DFT results

LDA gives Pt2 Se3 Te3 Zr1 (P31m) (fixed TiPt2Se3Te3 cell) a density of states within about 0.2 eV of the Fermi energy of 0.173 states/eV per atom.

r2SCAN predicts that Al4 Fe7 In1 (P-3m1) has a density of states within about 0.4 eV of the Fermi energy of 0.605 states/eV per atom, a spin polarisation in the vicinity of the Fermi level of -51.92 % and a maximum site-projected spin moment of 2.749 Bohr magnetons.

PBEsol predicts that rhodium diantimonide (RhSb2) (P21/c) (-1.2% uniaxial deformation along [100]) has an energy relative to the unstrained structure of 1.295 meV/atom and an applied uniaxial stress (σ > 0 for tension) of -1.643 GPa.

PBEsol gives Au1 In1 (Pnma) (+2.4% uniaxial deformation along [100]) (remark: doubtful) an energy relative to the unstrained structure of 2.254 meV/atom.

r2SCAN gives Al3 In1 N1 Sb3 (R3m) a cell volume per atom of 25.7 Å³/atom.

PBEsol gives Ga2 O6 Ti7 (C2/m) a density of states within about 0.4 eV of the Fermi energy of 0.438 states/eV per atom.

PBEsol predicts that Al5 Ir3 Rh1 (Imm2) has a heat of formation of -0.73 eV atom⁻¹.

MACE-MPA-0+D3(BJ) (machine-learned potential) gives NbOBrI2 (C2/m) (-0.5% biaxial strain in the (010) plane) an energy relative to the unstrained structure of 0.149 meV/atom and a mean in-plane stress σ_∥ (positive = tensile) of -0.170 GPa.